Computed values

* cristobalite-like GeSe2 in I-42d, point defect C_i: HSE06 distance from the C atom to its nearest neighbour, Se (charge +2) 1.79 Å, distance from the C atom to its nearest neighbour, Se (charge 0) 1.74 Å, distance from the C atom to its nearest neighbour, Se (charge -1) 1.80 Å, distance from the C atom to its nearest neighbour, Se (charge -2) 1.81 Å
* vacuum-separated HfO2 (101) slab containing 8 cation planes and constructed from the non-centrosymmetric orthorhombic structure (space group Pca2_1), polar direction [001], 1×2 periodicity, adsorbed F⁻ (positive face) and F substituting for lattice O (negative face), each at 3 per 73 Å² cell: r²SCAN+rVV10 (remark: not checked against measurements) mean bond length of F bound to 1 cation (at the polarization's positive face) 1.93 Å, mean Bader charge of F bound to 1 cation (at the polarization's positive face) -0.72 e, mean bond length of F bound to 2 cations (at the polarization's positive face) 2.20 Å, mean Bader charge of F bound to 2 cations (at the polarization's positive face) -0.76 e, mean bond length of O bound to 2 cations (at the polarization's positive face) 2.00 Å, mean Bader charge of O bound to 2 cations (at the polarization's positive face) -1.25 e
* amorphous InGaZnO_x (In/Ga/Zn molar ratio 10/1/1), O atom (bonded to 3 In and 1 Zn at 1.91 to 2.22 Å), defect-free, melt-quenched sample 3: r²SCAN with semicore states (remark: such values missed their lab check; a learned potential made the glass) quadrupole coupling C_Q of ¹⁷O 1.78 MHz
* single H2O inserted into amorphous In-Ga-Zn oxide (3:2:1 cation ratio) as an intact molecule or an OH pair, at a site beside a void where it rests at charge 0 as two hydroxyls, with O bonded to Ga at 1.88 Å, In at 2.24 Å, and O bonded to Ga at 1.98 Å, In at 2.19 Å, In at 2.37 Å: HSE06 (remark: a learned potential made the glass; not checked against measurements, and a related check on crystals missed; one site in one model) energy as two hydroxyls less that as the whole molecule -0.82 eV
* AlN in P63mc, wurtzite structure, in biaxial tension in (0001), equal strains in the plane, free along its normal: r²SCAN (remark: on a k-mesh that may miss the band edges) computed band gap (at 7% biaxial strain) 3.54 eV, computed band gap (at 7.5% biaxial strain) 3.46 eV, computed band gap (at 7.8% biaxial strain) 3.43 eV, computed band gap (at 8% biaxial strain) 4.01 eV
* amorphous InGaZnO_x (In/Ga/Zn molar ratio 5/1/3), O atom (bonded to 2 In, 1 Ga and 1 Zn at 1.86 to 2.54 Å), defect-free, melt-quenched sample 3: LAK on r²SCAN geometries (remark: such values missed their lab check; a learned potential made the glass) quadrupole coupling C_Q of ¹⁷O 2.93 MHz
* glassy Ga2O3, O atom (neighbours Ga at 1.78 Å (which has 4 O), Ga at 1.81 Å (4 O); 3.04 Å from the defect) at an O vacancy holding one H (charge -1; as H on metal; the missing O was bonded to 3 Ga; nearest metals Ga at 1.1 Å, Ga at 1.6 Å, Ga at 2.5 Å, Ga at 3.1 Å and Ga at 3.4 Å): r²SCAN ΔSCF (remark: not checked against measurements; a learned potential made the glass; metals trap two of the electrons, and in HSE06 such forms are almost never as stable as charge +1; without the cell's charged background, about 0.2 eV higher per unit of positive charge) core-level O 1s binding-energy shift (relative to its element's mean in the defect-free film) -0.88 eV
* homogeneous gas reaction in which RhCl(CO) oxidatively adds H2 to afford RhH2Cl(CO): CCSD(T)//ωB97X-D3(BJ) (remark: the same calculation in ωB97M-V missed its lab check on transition metals' reaction enthalpies) reaction enthalpy at 298 K -134.4 kJ/mol
* molecular H2 interstitial defect in amorphous InGaO (In/Ga = 1/2), EF = E_CBM, with respect to H2(g): HSE06 (remark: a learned potential made the glass; not checked against measurements) standard deviation over sites beside voids of the formation energy (charge 0, where H2 stays whole) 0.12 eV
* gas-phase dissociative electron attachment e⁻ + allyl → C2H3 + CH2⁻, parent molecule: allyl radical: ωB97M-V//ωB97X-D3(BJ) (remark: not checked against measurements) thermochemical threshold energy at 0 K 4.69 eV
* gas-phase reaction Sn(iPr)(NMe2)3 + HF → Sn(iPr)F(NMe2)2 + HNMe2: transition-state theory on ωB97M(2)//PBE0-D3(BJ) (remark: not checked against measurements; the reactants first form a complex; the barrier from the reactants' complex may be much higher) log10 of the rate per molecule in s⁻¹ under 100 Pa of the co-reactant (400 °C) 6.8
* elementary step *Zn(C2H5) + *H → *Zn + *C2H6 over Rh(111): optB88-vdW//rev-vdW-DF2 (remark: this method puts whole depositions too far uphill) reaction energy (each species adsorbed separately) -0.22 eV
* CH3NH2(ads) → CH3NH(ads) + H(ads) on TiSi(210) (Si termination, b < c < a setting): optB88-vdW//rev-vdW-DF2 (remark: not checked against measurements) reaction energy (each species adsorbed separately) 0.26 eV
* surface step TaBr5* + SiH3* → TaBr4* + SiH3Br* on the silicon-terminated (10-12) face of TaSi2: r²SCAN+rVV10//rev-vdW-DF2 (remark: the same calculation in rev-vdW-DF2 missed its lab check; a lower path, on which other bonds change too, may exist; the barrier may be far too high, as the path may not begin at the reactant's lowest pose; only an estimate, as no saddle converged) activation barrier from the separately adsorbed reactants 1.58 eV
* reaction HF + In(OH)2(OIn(OH)2(H2O))(H2O) → InF(OH)2(H2O) + In(OH)3(H2O) in water, non-ionized species at 1 mol·L⁻¹ in pure water, solvent not modeled explicitly: ωB97M-V/SMD//B3LYP-D4 (remark: checked against only a few measurements; the continuum hydrates HF too weakly) Gibbs energy of reaction at 25 °C -11.5 kJ/mol, electronic energy of reaction 18.0 kJ/mol
* the aqueous oxidation of the Si-B bond of SiH2(OH)-BH3⁻ (a cluster model of boron-doped silicon) by peracetic acid, 3 further explicit waters, etchant at 1 mol/L, one-step oxidation: PBE0-D3(BJ)/SMD//B3LYP-D4 (remark: this method missed its lab check) Gibbs energy barrier at 25 °C (largest rise from the reactants or any minimum reached first) 88.9 kJ/mol, log10 of the Eyring rate per bond in s⁻¹ (25 °C, 1 mol/L of etchant) -2.8